DFT results

Au3Y4Si (Pmm2) | DFT-r2SCAN | electrons per atom (filled shells, Y 4d) 2.0 | band centre from the Fermi level (filled shells, Y 4d) -2.32 eV | electrons per atom (filled shells, Au 5d) 9.5 | band centre from the Fermi level (filled shells, Au 5d) -5.20 eV | electrons per atom (filled shells, Si 3p) 3.3 | band centre from the Fermi level (filled shells, Si 3p) -2.16 eV
BiY2CaO6 (R3) | DFT-r2SCAN | electrons per atom (filled shells, Y 4d) 1.2 | band centre from the valence band top (filled shells, Y 4d) -3.13 eV | electrons per atom (filled shells, Bi 6s) 1.5 | band centre from the valence band top (filled shells, Bi 6s) -8.59 eV | electrons per atom (filled shells, Bi 6p) 1.2 | band centre from the valence band top (filled shells, Bi 6p) -4.26 eV
La12AgAl3 (P4/mmm) | DFT-r2SCAN | electrons per atom (filled shells, La 5d) 2.3 | band centre from the Fermi level (filled shells, La 5d) -1.04 eV | electrons per atom (filled shells, La 4f) 0.1 | band centre from the Fermi level (filled shells, La 4f) -0.77 eV | electrons per atom (filled shells, Ag 4d) 9.8 | band centre from the Fermi level (filled shells, Ag 4d) -4.47 eV
InPd3Sb2 (Cmcm) | DFT-r2SCAN | electrons per atom (filled shells, Sb 5s) 1.6 | band centre from the Fermi level (filled shells, Sb 5s) -9.66 eV | electrons per atom (filled shells, Sb 5p) 3.2 | band centre from the Fermi level (filled shells, Sb 5p) -3.53 eV
RhLaSi2 (Pnma) | DFT-r2SCAN | electrons per atom (filled shells, La 5d) 2.3 | band centre from the Fermi level (filled shells, La 5d) -2.70 eV | electrons per atom (filled shells, La 4f) 0.2 | band centre from the Fermi level (filled shells, La 4f) -1.94 eV | electrons per atom (filled shells, Rh 4d) 8.4 | band centre from the Fermi level (filled shells, Rh 4d) -3.16 eV
Y4N2Te3 (P21/c) | r2SCAN+rVV10 | electrons per atom (filled shells, Te 5p) 4.7 | band centre from the valence band top (filled shells, Te 5p) -1.94 eV
Y2PdAu3Ge4 (P-4m2) | DFT-r2SCAN | electrons per atom (filled shells, Ge 4s) 1.5 | band centre from the Fermi level (filled shells, Ge 4s) -8.94 eV | electrons per atom (filled shells, Ge 4p) 3.0 | band centre from the Fermi level (filled shells, Ge 4p) -3.77 eV
Ir2Te3 (Pbcn) | DFT-r2SCAN | electrons per atom (filled shells, Ir 5d) 8.0 | band centre from the Fermi level (filled shells, Ir 5d) -3.25 eV | electrons per atom (filled shells, Te 5s) 1.8 | band centre from the Fermi level (filled shells, Te 5s) -12.52 eV | electrons per atom (filled shells, Te 5p) 4.0 | band centre from the Fermi level (filled shells, Te 5p) -4.43 eV